{"formula": "Zr2TaC2", "sg": "P3m1, trigonal", "xc": "r²SCAN", "remark": "the magnetic order is undecided", "net moment [μB per atom]": 0.13}
{"formula": "CaLaMgWO6", "sg": "Pc, monoclinic", "xc": "r2SCAN+U", "net moment [μB per atom]": 0.10}
{"formula": "HfZrO4", "sg": "P21", "xc": "r²SCAN", "net moment [μB per atom]": 0.00}
{"formula": "CdAu2SnSe4", "sg": "I-42m, tetragonal", "xc": "r2SCAN+rVV10", "net moment [μB per atom]": 0.00}
{"formula": "Co2AlSn2", "sg": "P-3m1, trigonal", "xc": "r²SCAN", "net moment [μB per atom]": 0.00}
{"formula": "Cu24RhTi3Mo4Se32", "sg": "I-42m, tetragonal", "xc": "r²SCAN", "remark": "the magnetic order is undecided", "net moment [μB per atom]": 0.02}
{"formula": "YbHf2Zr2N4", "sg": "C2/m, monoclinic", "xc": "r²SCAN", "net moment [μB per atom]": 0.00}
{"formula": "Mg6Cu16Si7", "sg": "Fm-3m, cubic", "xc": "r²SCAN", "net moment [μB per atom]": 0.00}
{"formula": "HoTiGe", "sg": "P4/nmm, tetragonal", "xc": "DFT-LDA", "remark": "4f moments left out", "net moment [μB per atom]": 0.00}
{"formula": "V3Al2C", "sg": "P4132, cubic", "xc": "r²SCAN", "net moment [μB per atom]": 0.00}
{"formula": "Ca2Bi2O5", "sg": "P-1, triclinic", "xc": "r²SCAN", "net moment [μB per atom]": 0.00}
{"formula": "Sc3AlO6", "sg": "Ia-3", "xc": "r²SCAN", "net moment [μB per atom]": 0.00}
{"formula": "NaTi(CO3)(PO4)", "sg": "P21, monoclinic", "xc": "r2SCAN+rVV10", "net moment [μB per atom]": 0.00}
{"formula": "Y6FeBi2", "sg": "P-62m", "xc": "r²SCAN", "net moment [μB per atom]": 0.05}
{"formula": "LaRhGe3", "sg": "I4mm, tetragonal", "xc": "GGA-PBEsol", "net moment [μB per atom]": 0.00}
{"formula": "CrNi6Sn", "sg": "P4/mmm", "xc": "r²SCAN", "net moment [μB per atom]": 0.27}
{"formula": "In4Se3S2", "sg": "P3m1", "xc": "r2SCAN+rVV10", "net moment [μB per atom]": 0.00}
{"formula": "Ca2Pd3AuSi4", "sg": "P-4m2, tetragonal", "xc": "r²SCAN", "net moment [μB per atom]": 0.00}
{"formula": "Ag7ZnCr8Zr8S32", "sg": "Fmm2", "xc": "r²SCAN", "remark": "the magnetic order is undecided", "net moment [μB per atom]": 0.00}
{"formula": "GeSiTe3", "sg": "P-31m, trigonal", "xc": "r2SCAN+D4", "net moment [μB per atom]": 0.00}
{"formula": "SrCuBi", "sg": "P63/mmc, hexagonal", "xc": "r²SCAN", "net moment [μB per atom]": 0.00}
{"formula": "C15 TaV2", "sg": "Fd-3m", "xc": "DFT-LDA", "net moment [μB per atom]": 0.00}
{"formula": "Cd2SbBr", "sg": "I-42d, tetragonal", "xc": "r2SCAN+rVV10", "net moment [μB per atom]": 0.00}
{"formula": "Zr2CdIn", "sg": "Cmmm, orthorhombic", "xc": "r²SCAN", "net moment [μB per atom]": 0.00}
{"formula": "Ba11W4O23", "sg": "P1", "xc": "HSE", "net moment [μB per atom]": 0.00}
{"formula": "Cd(OH)2", "sg": "P-3m1", "xc": "r2SCAN+rVV10", "net moment [μB per atom]": 0.00}
{"formula": "olivine LiScGeO4", "xc": "HSE", "net moment [μB per atom]": 0.00}
{"formula": "Ti4CoPd", "sg": "P4/mmm, tetragonal", "xc": "r2SCAN+rVV10", "remark": "the magnetic order is undecided", "net moment [μB per atom]": 0.09}
{"formula": "β-Zn2V2O7", "sg": "C2/m, monoclinic", "xc": "HSE", "net moment [μB per atom]": 0.00}
{"formula": "Hf6OsMo11O48", "sg": "Cm, monoclinic", "xc": "r2SCAN+rVV10", "remark": "the magnetic order is undecided", "net moment [μB per atom]": 0.03}
{"formula": "K2SnS2", "sg": "P21/c", "xc": "r2SCAN+rVV10", "net moment [μB per atom]": 0.00}
{"formula": "ReSi17N24", "sg": "Pm", "xc": "r²SCAN", "net moment [μB per atom]": 0.00}